## HfO2/SiO2/strained-Si0.75Ge0.25(001) stack (Si in-plane lattice parameter), Ge atom (bonded to 3 Si at 2.38 to 2.44 Å; 2.1 Å from the defect's centre; 3.1 Å into the Si0.75Ge0.25 from the Si0.75Ge0.25/SiO2 interface at the channel's upper face) at a Si vacancy (charge -2; 1.7 Å into the Si0.75Ge0.25 from the Si0.75Ge0.25/SiO2 interface at the channel's upper face) in a stack
HSE06 hybrid DFT results
remark: one small model of the interface; the alloy is an ordered stand-in; atoms move off their sites
germanium partial atomic charge (IAO scheme, ground state): -0.32 e

## pseudomorphic Si0.5Ge0.5/Si(001), Ge atom (bonded to 4 Si at 2.40 to 2.60 Å; 3.6 Å from the defect's centre; 0.9 Å into the Si0.5Ge0.5 from the interface) at a Si vacancy (charge -2; 3.5 Å into the Si0.5Ge0.5 from the interface) in a stack
HSE06 hybrid DFT results
remark: one small model of the interface
germanium partial atomic charge (IAO scheme, ground state): -0.17 e